r²SCAN+U gives Zn4Mn5Te3O18 [C2/c] an electron effective mass along b of 0.32 m_e, a me* at 16° from c of 0.34 m_e and a conduction-band effective mass 16° off the bc-plane normal of 0.35 m_e.
r²SCAN predicts that SrCaAl2 [Cmcm] has a DOS(EF) of 0.41 per eV per atom.
r²SCAN gives La2CuIn2 [C2/m] an imaginary part of the interband dielectric function at 0.5 eV of 56, an imaginary part of the interband dielectric function at 0.75 eV of 40, an imaginary part of the interband dielectric function at 1 eV of 29, an imaginary part of the interband dielectric function at 1.25 eV of 24, an imaginary part of the interband dielectric function at 1.5 eV of 20 and an imaginary part of the interband dielectric function at 2 eV of 19.
r²SCAN+rVV10 predicts that MgSnN [C2/m] has a spectral reflectance R(λ) at 450 nm of 47 %, a spectral reflectance R(λ) at 550 nm of 54 %, a spectral reflectance R(λ) at 633 nm of 54 % and a spectral reflectance R(λ) at 650 nm of 55 %.
r²SCAN+rVV10 gives CsCuHgSe2 [Cmme] an average Bader volume of Cs of 37.3 Å³, an average Bader volume of Cu of 19.3 Å³, an average Bader volume of Hg of 24.2 Å³ and an average Bader volume of Se of 32.4 Å³.
r²SCAN predicts that Mg6Ir11B5 [Pmm2] has an average Bader volume of Mg of 5.0 Å³, an average Bader volume of Ir of 20.3 Å³ and an average Bader volume of B of 6.4 Å³.
r²SCAN gives Sc6GeS4 [Cmcm] a bulk modulus K of 97 GPa.
r²SCAN gives Ca2RhAg3 [R-3m] a spectral reflectance R(λ) at 450 nm of 65 %, a spectral reflectance R(λ) at 550 nm of 66 %, a spectral reflectance R(λ) at 633 nm of 62 % and a spectral reflectance R(λ) at 650 nm of 61 %.
HSE06 predicts that AgC3N2H6S [P-1] has a calculated smallest direct gap of 4.72 eV and a calculated band gap in the presence of spin-orbit coupling of 4.39 eV.
r²SCAN predicts that NiRh4CuIn2 [P4/mmm] has a main component Vzz of the EFG tensor at Ni of 1.68 ×10²¹ V/m², an EFG asymmetry (Ni) of 0.00, a size of the Ni NMR quadrupolar coupling CQ of 6.60 MHz, a highest Ni NQR frequency of 3.30 MHz, a main component Vzz of the EFG tensor at Rh of 1.91 ×10²¹ V/m² and an EFG asymmetry (Rh) of 0.84.
r²SCAN predicts that BaScBSe4 [P21/m] has a size of the Sc NMR quadrupolar coupling CQ of 16.1 MHz, a highest Sc NQR frequency of 3.17 MHz, a main component Vzz of the EFG tensor at B of 0.27 ×10²¹ V/m², an EFG asymmetry (B) of 0.27, a size of the B NMR quadrupolar coupling CQ of 0.264 MHz and a highest B NQR frequency of 0.133 MHz.
r²SCAN+U gives Ca2FeAsO6 [P4mm] a dNN(As–O) of 1.71 Å, a dNN(Fe–O) of 1.84 Å and a dNN(Ca–O) of 2.38 Å.
HSE06 predicts that MgInTiCl6 [Cc] has a calculated E_gap of 2.6 eV.
HSE06 predicts that CsHgScCl6 [P312] has a calculated smallest direct gap of 4.07 eV, a calculated band gap in the presence of spin-orbit coupling of 4.04 eV and a calculated smallest direct gap including spin–orbit coupling (SOC) of 4.04 eV.
r²SCAN+rVV10 gives Mg3GeI8 [R-3m] a dNN(Mg–I) of 2.93 Å and a dNN(Ge–I) of 2.98 Å.
r²SCAN+rVV10 predicts that Hg2CdSe3 [Cc] has a bulk modulus K of 54 GPa.